Task: estimate the r2SCAN with spin–orbit coupling result for mobile electrons in BaAl4O7 [Pnma].
Answer: absolute Seebeck coefficient S(T = 900 K) at doping level N = 1e+18 cm⁻³ -528 μV K⁻¹, absolute Seebeck coefficient S(T = 900 K) at doping level N = 1e+19 cm⁻³ -332 μV K⁻¹ and absolute Seebeck coefficient S(T = 900 K) at doping level N = 1e+20 cm⁻³ -151 μV K⁻¹